{"formula": "Tl₂SiSe₃", "sg": "P1̄", "case": "-2.4% isotropic strain within the (001) plane", "xc": "HSE06", "calculated smallest direct gap [eV]": 2.427, "energy relative to the unstrained cell [meV/atom]": 2.377, "mean in-plane stress, positive in tension [GPa]": -0.497}
{"formula": "MgNa₂SnTe₄", "sg": "I4̄", "xc": "rev-vdW-DF2", "hole mass (harmonic mean over directions) [m_e]": 0.459}
{"formula": "CsGeTeS₂", "sg": "P1", "xc": "DD-RSH-CAM", "calculated band gap [eV]": 2.59}
{"formula": "In₃Ga₂As₂Sb₃", "sg": "R3m", "xc": "HSE06", "volume [Å³/atom]": 29.9}
{"formula": "Cs₂NaZnF₆", "sg": "Fm3̄m", "xc": "PBEsol", "density [g/cm³]": 4.753, "mean distance to the nearest neighbour [Å]": 2.231, "lattice constant a [Å]": 8.681, "mean distance from the Cs site to its 12 nearest neighbours [Å]": 3.076}
{"formula": "In3P2As", "sg": "I-4m2", "xc": "r2SCAN", "formation energy [eV/atom]": -0.37}
{"formula": "V2CO", "sg": "P4/mmm", "xc": "r²SCAN+SOC", "remark": "not the ground state; doubtful", "density of states within about 0.2 eV of the Fermi level [states/eV per atom]": 0.608, "largest spin moment on one atom [μB]": 2.050, "largest orbital moment on one atom, in size [μB]": 0.033}
{"formula": "MnCoNi4", "sg": "Pmm2", "xc": "PET-OMat-S (machine-learned potential)", "shear modulus (Hill average) [GPa]": 75.60, "Young's modulus (Hill average) [GPa]": 179.8, "Poisson's ratio (Hill average)": 0.189, "longitudinal speed of sound in a polycrystal [km/s]": 4.765, "transverse speed of sound in a polycrystal [km/s]": 2.950, "elastic Debye temperature [K]": 434.1}
{"formula": "AlBNP", "sg": "P3m1", "case": "+1.5% biaxial strain in the (0001) plane", "xc": "PBEsol", "volume [Å³/atom]": 11.7}
{"formula": "Ba₂ZrS₂Se₂", "sg": "I4/mmm", "xc": "TASK", "remark": "doubtful", "hole mass (harmonic mean over directions) [m_e]": 0.696}
{"formula": "Ru₂NiAl₃", "sg": "P3̄m1", "case": "+3% isotropic strain within the (0001) plane", "xc": "SevenNet-0 (machine-learned potential)", "lowest optical phonon at the zone centre (negative if imaginary) [cm⁻¹]": 53.83}
{"formula": "AuBiOTe", "sg": "P4/nmm", "xc": "optB88-vdW", "density of states within about 0.2 eV of the Fermi level [states/eV per atom]": 0.071}